DFT results

- AlHBr(a) → AlH(a) + Br(a) on the Al-terminated (110) face of Al3Ta: optB88-vdW//rev-vdW-DF2 (remark: this method puts whole depositions too far uphill) ΔE of reaction with adsorbates at infinite separation 0.39 eV